{"formula": "cubic scandium magnesium oxide Sc2MgO4", "sg": "No. 227", "case": "neutral Mg-site vacancy, 28-atom cell, from the pure elements", "xc": "AM05", "remark": "doubtful: it includes the strain energy of another functional's geometry", "formation enthalpy [eV]": 9.03}
{"formula": "monoclinic tantalum zirconium sulfide TaZrS4", "sg": "No. 10", "case": "neutral S-site vacancy (next to 1 Ta and 2 Zr), 24-atom cell, from the pure elements", "xc": "DFT-LDA", "remark": "doubtful: it includes the strain energy of another functional's geometry", "formation enthalpy [eV]": 3.44}
{"formula": "TaMoS2Se2", "sg": "P3m1", "case": "neutral Ta vacancy, 24-atom cell, from the pure elements", "xc": "PET-OMAD-S (machine-learned potential)", "remark": "doubtful: it includes the strain energy of another functional's geometry", "formation enthalpy [eV]": 4.66}
{"formula": "SnO2", "sg": "I4/m", "case": "neutral O vacancy (site 2 of 2), 36-atom cell, O-rich", "xc": "MACE-MPA-0+D3(BJ) (machine-learned potential)", "formation enthalpy [eV]": 4.06}
{"formula": "Co3NiSi8", "sg": "Cmmm", "case": "neutral Si-on-Co antisite (site 2 of 2), 24-atom cell, from the pure elements", "xc": "GGA-PBE", "formation enthalpy [eV]": 2.91}
{"formula": "wurtzite zinc sulfide", "case": "neutral Zn-site vacancy, under -0.5% of biaxial strain in the (0001) plane, 36-atom cell, Zn-rich", "xc": "RPBE", "remark": "doubtful: it includes the strain energy of another functional's geometry", "formation enthalpy [eV]": 3.91}
{"formula": "trigonal SnSi2Ge3", "sg": "No. 156", "case": "neutral Si-site vacancy (site 2 of 4), 48-atom cell, from the pure elements", "xc": "DFT-LDA", "formation enthalpy [eV]": 2.47}
{"formula": "fluorite-type nickel disilicide", "case": "neutral antisite Si on the Ni sublattice, 24-atom cell, Si-rich", "xc": "GGA-PBE", "formation enthalpy [eV]": 1.82}
{"formula": "triclinic HfZr6C2N5", "sg": "No. 1", "case": "neutral N-site vacancy (site 5 of 5), 28-atom cell, from the pure elements", "xc": "GGA-PBE", "formation enthalpy [eV]": 3.03}
{"formula": "tetragonal titanium tantalum niobium carbide TiTaNbC3", "sg": "No. 107", "case": "neutral antisite Ti on the Nb sublattice, 30-atom cell, from the pure elements", "xc": "r2SCAN meta-GGA", "formation enthalpy [eV]": -0.82}
{"formula": "orthorhombic ordered Sn1.5Ge0.5SiN4", "sg": "No. 44", "case": "neutral N-site vacancy (next to 1 Ge, 1 Si and 2 Sn), 28-atom cell, from the pure elements", "xc": "MS2", "remark": "doubtful: it includes the strain energy of another functional's geometry", "formation enthalpy [eV]": 1.79}
{"formula": "monoclinic HfSnGe2O8", "sg": "No. 5", "case": "neutral antisite Hf on the Ge sublattice (site 1 of 2), 24-atom cell, from the pure elements", "xc": "GGA-PBEsol", "remark": "doubtful: it relaxed to a cell whose proportions differ from the given one's by over 8%", "formation enthalpy [eV]": -5.09}
{"formula": "rhombohedral ordered ZnSe0.5Te0.5", "sg": "No. 160", "case": "neutral Zn-site vacancy (next to 3 Se and 1 Te), 28-atom cell, from the pure elements", "xc": "optB88-vdW", "remark": "doubtful: it includes the strain energy of another functional's geometry", "formation enthalpy [eV]": 2.17}
{"formula": "orthorhombic titanium iron boride TiFeB2", "sg": "No. 31", "case": "neutral B-site vacancy (9-fold site), 32-atom cell, from the pure elements", "xc": "MACE-MPA-0 (machine-learned potential)", "remark": "not the ground state", "formation enthalpy [eV]": 2.12}
{"formula": "tetragonal ordered Hf0.5Zr0.5O2", "sg": "No. 115", "case": "neutral O-site vacancy (next to 2 Zr), 24-atom cell, from the pure elements", "xc": "r2SCAN meta-GGA", "remark": "doubtful: it includes the strain energy of another functional's geometry", "formation enthalpy [eV]": 6.46}
{"formula": "ZrW2", "sg": "Fd-3m", "case": "neutral W vacancy, 24-atom cell, W-rich", "xc": "PET-OMAD-S (machine-learned potential)", "formation enthalpy [eV]": 3.61}
{"formula": "4H-germanium", "sg": "No. 194", "case": "neutral monovacancy (site 2 of 2), 32-atom cell, from the pure elements", "xc": "GGA-PBEsol", "remark": "doubtful: it includes the strain energy of another functional's geometry", "formation enthalpy [eV]": 2.48}
{"formula": "hexagonal niobium aluminum carbide Nb3AlC2", "sg": "No. 194", "case": "neutral Nb-site vacancy (3-fold site), 48-atom cell, from the pure elements", "xc": "r2SCAN+D3(BJ)", "formation enthalpy [eV]": 4.15}
{"formula": "ZnCdTi2O6", "sg": "R3", "case": "neutral Zn vacancy, 40-atom cell, from the pure elements", "xc": "MACE-MPA-0 (machine-learned potential)", "formation enthalpy [eV]": 3.95}
{"formula": "cubic Hf4C3N", "sg": "No. 221", "case": "neutral Hf-site vacancy (next to 4 C and 2 N), 32-atom cell, from the pure elements", "xc": "SCAN", "remark": "doubtful: it includes the strain energy of another functional's geometry", "formation enthalpy [eV]": 6.79}
{"formula": "B2 IrAl", "sg": "Pm-3m", "case": "neutral Al vacancy, 32-atom cell, Al-rich", "xc": "PET-MAD-S 1.6 (machine-learned potential)", "formation enthalpy [eV]": 2.53}
{"formula": "hexagonal scandium gold germanide ScAuGe", "sg": "No. 186", "case": "neutral Ge-site vacancy, 36-atom cell, from the pure elements", "xc": "GGA-PBE", "formation enthalpy [eV]": 2.06}
{"formula": "orthorhombic ScAlPAs", "sg": "No. 31", "case": "neutral native P interstitial, 32-atom cell, from the pure elements", "xc": "GGA-PBEsol", "formation enthalpy [eV]": 0.88}
{"formula": "wurtzite CdTe", "sg": "P63mc", "case": "neutral Te vacancy, 36-atom cell, Te-rich", "xc": "GGA-PBEsol", "formation enthalpy [eV]": 2.62}